Simulation summary

SrCa2F6 (I4/mmm) | PBEsol | bulk modulus 82 GPa
ZnCdAl<sub>4</sub>O<sub>8</sub> (No. 216) | MACE-MPA-0+D3(BJ) (machine-learned potential) | bulk modulus 188 GPa
Ni<sub>3</sub>CuAl<sub>4</sub> (No. 166) | MACE-MPA-0 (machine-learned potential) | bulk modulus 161 GPa
MnPd<sub>4</sub>Zn (No. 11) | MACE-MPA-0 (machine-learned potential) (remark: not the ground state) | bulk modulus 137 GPa
Ge<sub>4</sub>S<sub>5</sub>Se<sub>3</sub> (No. 8) | SevenNet-l3i5 (machine-learned potential) | bulk modulus 40 GPa
MnTaO<sub>4</sub> (No. 12) | PET-OMat-S (machine-learned potential) | bulk modulus 147 GPa
ScInN2 (R-3m) | r2SCAN+D3(BJ) | bulk modulus 205 GPa
In<sub>3</sub>GaAlP<sub>5</sub> (No. 160) | PET-OMat-S (machine-learned potential) | bulk modulus 65 GPa